Simulation summary

| compound | system | functional | remark | isotropic ¹¹⁹Sn hyperfine coupling constant A_iso [MHz] | ¹¹⁹Sn dipolar hyperfine coupling T (A∥ = a_iso + 2T) [MHz] |
|---|---|---|---|---|---|
| rutile tin dioxide | Ir(Sn) center, charge +2, spin 1/2, about D2h symmetry, nucleus: Sn with 6 O at 2.05 to 2.12 Å, 3.22 Å from the atom with the most spin, mean of 2 alike | HSE | the isotropic part lacks core polarization | 92.6 | -1.10 |